Computed values

We ran DFT (PBEsol) on Ga on the Ge site in Pd2Ge [I4/mmm] (1 of 8 replaced) and found that its electronic DOS in a window of about ±0.4 eV centered on the Fermi energy is 0.427 states/eV per atom.
We ran HSE06 hybrid DFT on a neutral Ge-on-Zn antisite (8-fold site) in Ru4Zn2SnGe [P4/mmm] (32-atom supercell, elemental reference states) (remark: doubtful: it includes the strain energy of another functional's geometry) and found that its defect formation energy is -1.40 eV.
We ran HSE06 hybrid DFT on a (010) film of TiIr (about 8 Å thick ({110} on the underlying tetragonal axes), with Ni for the outermost Ir) and found that its electronic DOS in a window of about ±0.2 eV centered on the Fermi energy is 0.950 states/eV per atom.
We ran r2SCAN meta-GGA on Au on the Rh site in TiTaNbRh [P4mm] (25% Au-doped) and found that its a-axis length is 3.234 Å, its cell parameter along the c axis is 6.392 Å, its average of the 8 shortest interatomic distances from the doping site is 2.827 Å and its atomic volume change ΔΩ/Ω0 is 1.480 %.
When CuAg3Cd2Ge2Se4Te4 [P1] is calculated with HSE06 hybrid DFT, the E_f is -0.34 eV atom⁻¹.
We ran vdW-DF3-opt2 on In substituting for Pb (next to 4 S and 2 Se) in PbSnSSe [P2/m] (1 in 8) (remark: doubtful: it includes the strain energy of another functional's geometry) and found that its substitutional energy is 0.40 eV.
We ran rVV10 on a neutral La interstitial in La2H2Cl3I [P3m1] (calculated in a cell of 32 atoms) (remark: doubtful: the moment doesn't fit the electron count, so bands are partly filled on this k-mesh) and found that its total spin moment ms of the cell is 2.096 μ_B and its largest local spin magnetic moment μ_spin is 0.299 μ_B.
We ran r2SCAN meta-GGA on Mn on the Ge site in Cd2GeAs4 [Pnma] (1 of 4 replaced) and found that its a-axis length is 7.301 Å, its b is 7.513 Å, its cell parameter along the c axis is 12.60 Å, its average of the 4 shortest interatomic distances from the doping site is 2.474 Å and its atomic volume change ΔΩ/Ω0 is -0.472 %.
When Cr2Ag2SbS6 [C2/m] is calculated with HSE06 hybrid DFT, the E_f is -0.58 eV atom⁻¹.
When Cl on the I site in ThPbI6 [P-31c] (1 of 24 replaced) is calculated with DD-r²SCANH, the calculated maximum bandgap in the neighbourhood of the Fermi energy is 3.730 eV and the calculated occupied-unoccupied gap is 3.730 eV.
We ran HSE06 hybrid DFT on the (010) face of Au5Cu [Amm2] (film thickness 8.5 Å) and found that its calculated E_gap is 0.00 eV.
We ran DFT (PBEsol) on the (100) face of Sc2Zn [I4/mmm] (film thickness 9.8 Å) and found that its electronic DOS in a window of about ±0.2 eV centered on the Fermi energy is 1.350 states/eV per atom.
We ran optPBE-vdW on Sc on the Hf site in HfCo4Ga3 [P4/mmm] (1 of 4 replaced) and found that its electronic DOS in a window of about ±0.4 eV centered on the Fermi energy is 0.635 states/eV per atom.
We ran PET-OMat-S (machine-learned potential) on Ba3EuH4Cl4 [I4mm] and found that its bulk elastic modulus is 32 GPa.
When In3P2As [Pmn2_1] is calculated with r²SCAN+D4+SOC, the reciprocal of the direction-averaged inverse hole effective mass is 0.118 m₀.
We ran r²SCAN+D3(BJ) on a two-dimensional structure of NiSeS [R-3m] (N = 2 layers) and found that its calculated E_gap is 0.00 eV.